free-standing (-111) slab of monoclinic (P21/c) Hf$_{0.5}$Zr$_{0.5}$O$_{2}$ with 6 cation layers, Hf and Zr in alternate planes, with 2 H2O taken up on each face, doped with 1 Ti for Hf per 44 Å² cell, dopants in the second cation layer at the face with the higher vacuum level before doping; r²SCAN on r²SCAN+rVV10 geometries (remark: not checked against measurements; sensitive to the arrangement of H); Δ(ΔE$_{vac}$) on doping (higher minus lower vacuum-level face of the undoped film): 0.18 eV
rutile tin dioxide in No. 136, Ca incorporated on the Sn sublattice, in its lowest form at each charge; HSEsol (remark: not checked against measurements); transition level ε(-/2-) measured from the VBM: 1.07 eV; pressure coefficient of ε(-1/-2) − E$_{V}$: 0 meV/GPa; d[E$_{C}$ − ε(-1/-2)]/dP: 54 meV/GPa
Se vacancy (V_Se) close to the interface between amorphous Al$_{2}$O$_{3}$ and the underlying monolayer WSe$_{2}$, 1.6 Å into the monolayer WSe2 from interface 1; TASK (remark: one site in one model; includes a wider rearrangement of the stack; the same calculation in HSE06 missed its lab check); trap level E$_{t}$(0/-1) measured from E$_{V}$ of the WSe$_{2}$ monolayer: 1.22 eV
amorphous 10:1:1 indium-gallium-zinc oxide, O atom (bonded to 4 In; 3.06 Å from the defect) at an O vacancy (charge 0; the missing O was bonded to 3 In; nearest metals In at 2.1 Å, In at 2.2 Å, In at 2.8 Å, In at 3.6 Å and In at 3.6 Å); r²SCAN (remark: such values missed their lab check; a learned potential made the glass; it may ionize in a larger cell; includes a lasting rearrangement of the glass); ¹⁷O quadrupolar coupling constant C_Q: 2.99 MHz; electric-field-gradient (EFG) asymmetry η: 0.54
acetic acid adsorbed on AlN(10-10), with one OH on each top Al and one H on each top N, coverage 1.08 per nm², intact; RPBE-D3//r²SCAN+rVV10 (remark: not checked against measurements; the surface is metastable, as it has a lower form); binding energy to the surface (negative if bound): -0.72 eV
α-tin monoxide, N incorporated on the O sublattice next to In incorporated on the Sn sublattice, charge 0, Cs symmetry, local vibrational mode: the 2nd highest of 2; r²SCAN; fraction of the mode's kinetic energy localized on the defect's N atom: 0.69; fraction of the mode's kinetic energy on a nearby O atom (largest contribution among 3 such atoms): 0.07; squared amplitude of the normalised mass-weighted eigenvector on a nearby O atom (2nd largest value among 3 such atoms): 0.05; squared amplitude of the normalized mass-weighted eigenvector on a nearby O atom (3rd largest value among 3 such atoms): 0.03; vibration angle of the defect's N atom with respect to the c-axis: 77 °
a-SiOC (9 at.% C, H-free, Si$_{42}$C$_{10}$O$_{64}$ supercell), reaction Si-C + HCl → Si-Cl + H-C of one molecule with one Si-C bond, at one 1.88 Å bond picked for a low transition state, with the attacked Si bonded to 2 O and 2 C, and the leaving C to 4 Si at angles of 87°, 109° and 139° to the bond, in the product; r²SCAN+rVV10 (remark: the glass is a bond-switching model); distance of the departing carbon atom from the attacked silicon atom: 2.88 Å; separation between the Si under attack and the incoming molecule's Cl: 2.14 Å; Cl–H distance (Cl from the molecule, H the transferred atom): 2.08 Å; distance between the leaving-group carbon and the transferring hydrogen: 1.08 Å
indium gallium oxide (amorphous, 1 In per 2 Ga), O atom (bonded to 1 In and 2 Ga; 2.88 Å from the defect) at interstitial H (charge +1; as a hydroxyl; nearest metals Ga at 2.3 Å, Ga at 2.7 Å, In at 2.7 Å, Ga at 2.8 Å and Ga at 2.9 Å); LAK on r²SCAN geometries (remark: such values missed their lab check; a learned potential made the glass; includes a lasting rearrangement of the glass); ¹⁷O quadrupolar coupling constant C_Q: 5.55 MHz
amorphous 5:1:3 indium-gallium-zinc oxide, Zn atom (bonded to 4 O; 3.45 Å from the defect) at an O vacancy (charge +2; the missing O was bonded to 2 In and 2 Zn; nearest metals In at 2.1 Å, Zn at 2.2 Å, In at 2.6 Å, Zn at 2.8 Å and In at 3.4 Å); HSE06 on r²SCAN geometries (remark: such values missed their lab check; a learned potential made the glass); electric quadrupole interaction constant C_Q(⁶⁷Zn): 31.1 MHz
gallium nitride, Mn incorporated on the Ga sublattice next to Cd incorporated on the Ga sublattice, charge -1, spin 2, about Cs symmetry, nucleus: Ga with 4 N at 1.90 to 1.96 Å, 3.2 Å from the atom with the most spin, mean of 2 alike; HSE06 (remark: the isotropic part lacks core polarization); ⁶⁹Ga isotropic hyperfine coupling: 24.0 MHz; ⁶⁹Ga anisotropic hyperfine parameter b (A∥ = a + 2b): 1.54 MHz
step ZrCl$_{4}$* + AlH$_{3}$* → AlH$_{3}$Cl* + ZrCl$_{3}$* on ZrAl$_{3}$(110) (D0_23 structure, Al-terminated); r²SCAN+rVV10//rev-vdW-DF2 (remark: the same calculation in rev-vdW-DF2 missed its lab check); transition-state energy relative to the separately adsorbed reactants: 1.35 eV
a-HfO$_{2}$-coated a-Al$_{2}$O$_{3}$, interstitial H (charge +1; 0.6 Å into the amorphous HfO2 from the interface; nearest its centre are H at 0.0 Å, O at 1.0 Å and O at 1.6 Å) in a stack; PBEsol on HSE06 geometries (remark: atoms' shifts narrowly missed their lab check; one small model of the interface; includes a wider rearrangement of the stack); change in O 1s binding energy on introducing the defect (initial-state model, single atom, lower in value of 2 kinds of site 3.2 Å from the defect centre): 0.00 eV; initial-state O 1s core-level shift (CLS) in binding energy due to the defect for a single atom at 3.2 Å from its centre (higher in value of 2 inequivalent sites there): 0.10 eV; defect-induced initial-state ΔE$_{B}$(Al 2p) for one atom at a distance of 3.2 Å from the defect center: 0.14 eV; defect-induced initial-state ΔE$_{B}$(O 1s) for one atom at a distance of 3.3 Å from the defect center: 0.18 eV